Computed values

[DFT-LDA] Zr6Pd16Al7 in Fm-3m, No. 225: shear modulus of elasticity = 70 GPa, elastic modulus (E) = 187 GPa
[the study of doping limits (r²SCAN+rVV10, against HSE06's band edges)] SnGe2Si2 in C2, No. 5: CBM energy minus n-type Fermi-level pinning energy = -0.46 eV, E_pin(p-type) − E_VBM = -1.37 eV
[r²SCAN+rVV10] SrEr2Te4 in Pnma, No. 62: shear modulus of elasticity = 23 GPa, elastic modulus (E) = 59 GPa
[r²SCAN] CsPd2Rh2O8 in Cmcm, (001) surface: γ_surf = 0.22 J m⁻²
[DD-r²SCANH with spin-orbit coupling] Na2CaBr4 in I4/mmm, No. 139: theoretical VBM–CBM gap = 7.20 eV
[r²SCAN] Fe3Ga2 in I4/mmm, (103) surface: γ_surf = 1.59 J m⁻²
[r²SCAN+rVV10] Ag12TcAs3Se16 in Cm, (010) surface: γ_surf = 0.37 J m⁻²
[r²SCAN] RuIn15Sb16 in I-4m2, (114) surface (remark: on the RuIn7Sb8 side of (114), next to Ru): r2SCAN activation energy for CH4 dissociation from the gas phase = 0.59 eV, dissociation barrier of adsorbed CH4 (r2SCAN) = 0.77 eV, r2SCAN saddle-point energy for CH4 dissociation = 0.59 eV, r²SCAN co-adsorption energy of adjacent CH4 fragments = 0.14 eV